Computed values

r2SCAN+rVV10 predicts that strontium magnesium arsenide (Sr3Mg2As4) (space group #12) has a C46 of 4.5 GPa.
DFT-r2SCAN gives lutetium cobalt boride (LuCo4B4) (space group #137) a C11 of 443 GPa, a C12 of 162 GPa, a C13 of 119 GPa, a C33 of 495 GPa, a C44 of 73.0 GPa and a C66 of 151 GPa.
DFT-r2SCAN predicts that intermetallic BaIn2Ga (space group #38) (remark: elastically unstable) has a C11 of 73.3 GPa, a C12 of 32.8 GPa, a C13 of 4.4 GPa, a C22 of 57.9 GPa, a C23 of 30.1 GPa and a C33 of 69.2 GPa.
r2SCAN+rVV10 predicts that C8H22N8NiO10 (space group P-1) has a C44 of 7.7 GPa, a C55 of 17.5 GPa, a C66 of 18.1 GPa, a C14 of -1.4 GPa, a C15 of -9.0 GPa and a C16 of -12.3 GPa.
DFT-r2SCAN gives Y3Pd2Zn (space group P4/mmm) a C11 of 127 GPa, a C12 of 74.5 GPa, a C13 of 57.8 GPa, a C33 of 126 GPa, a C44 of 32.0 GPa and a C66 of 40.7 GPa.
r2SCAN+rVV10 gives C14H16N2S (space group P-1) a C24 of 3.9 GPa, a C25 of 1.3 GPa, a C26 of -0.7 GPa, a C34 of 0.0 GPa, a C35 of 3.1 GPa and a C36 of -1.4 GPa.
DFT-r2SCAN predicts that scandium chromium boride (Sc3CrB7) (space group #63) has a C11 of 422 GPa, a C12 of 75.1 GPa, a C13 of 63.0 GPa, a C22 of 378 GPa, a C23 of 93.0 GPa and a C33 of 474 GPa.
DFT-r2SCAN gives gallium silicide (GaSi23) (space group #223) a C11 of 144 GPa, a C12 of 52.2 GPa and a C44 of 53.7 GPa.